Computed values

We ran r2SCAN meta-GGA on rhombohedral Sr2BaI6 in R-3m and found that its orientationally averaged effective hole mass (harmonic average) is 0.816 m0.
We ran AK13 on Rb3Li2I5 in Immm and found that its orientationally averaged effective hole mass (harmonic average) is 1.554 m0.
When trigonal SnAl2BaO6 in P-3m1 is calculated with r2SCAN+rVV10, the orientationally averaged effective hole mass (harmonic average) is 2.913 m0.
When monoclinic MgCa2TeS2 in C2/c is calculated with EV93, the orientationally averaged effective hole mass (harmonic average) is 0.556 m0.
When orthorhombic TaCs3S2Se2 in Fmm2 is calculated with r2SCAN meta-GGA (remark: doubtful), the orientationally averaged effective hole mass (harmonic average) is 2.109 m0.
When K5BrI4 in I4/mmm is calculated with PBEsol+D3(BJ), the orientationally averaged effective hole mass (harmonic average) is 1.010 m0.
We ran DFT (PBEsol) on monoclinic ZnHgCdMgS4 in Pm and found that its orientationally averaged effective hole mass (harmonic average) is 0.334 m0, its Hill shear modulus is 19.99 GPa, its E_Hill is 54.28 GPa, its νH is 0.358 and its polycrystalline longitudinal elastic wave velocity vl is 4.323 km/s.
When Al2CO in R-3m is calculated with vdW-DF, the orientationally averaged effective hole mass (harmonic average) is 0.659 m0, the Hill shear modulus is 117.3 GPa, the E_Hill is 286.4 GPa, the second-order elastic constant C11 is 347.1 GPa and the second-order elastic constant C12 is 110.2 GPa.
When rhombohedral BiAuS2 in R-3m is calculated with SCAN+rVV10, the orientationally averaged effective hole mass (harmonic average) is 0.523 m0.
We ran r2SCAN meta-GGA on rhombohedral TaAgCl6 in R-3 (remark: doubtful) and found that its orientationally averaged effective hole mass (harmonic average) is 2.706 m0.
When trigonal ordered AlP0.25As0.75 in P3m1 is calculated with BEEF-vdW, the orientationally averaged effective hole mass (harmonic average) is 0.319 m0.
We ran TASK on tetragonal GaRb4Br5 in I4 (remark: doubtful) and found that its orientationally averaged effective hole mass (harmonic average) is 2.438 m0.